MnCu7 [Fm-3m], double counting: fixed, bands: r2scan, kelvin: 600
functional: r²SCAN+DMFT at 600 K with a fixed double counting, paramagnetic, with an assumed rate for phonons
DMFT Seebeck coefficient at 600 K: 45 μV K⁻¹

MnPdCu₆ [Fm3̄m], double counting: fixed, bands: r2scan, kelvin: 600
functional: r²SCAN+DMFT at 600 K with a fixed double counting, paramagnetic, with an assumed rate for phonons
remark: sensitive to the assumed scattering
DMFT Seebeck coefficient at 600 K: 45 μV K⁻¹